DFT results

With SevenNet-l3i5 (machine-learned potential), we obtain for cubic strontium stannate a formation energy per atom of -2.17 eV/atom.
With MACE-MPA-0 (machine-learned potential), we obtain for Fe3Cr (space group C2/m) a formation energy per atom of 0.15 eV/atom.
With DFT (PBE), we obtain for AsMnO3 (space group I4mm) (remark: doubtful: it includes the strain energy of another functional's geometry) a formation energy per atom of -1.07 eV/atom.
Calculations on PbCdCs2F6 (space group Fm-3m) with DFT (PBEsol) yield a formation energy per atom of -2.48 eV/atom.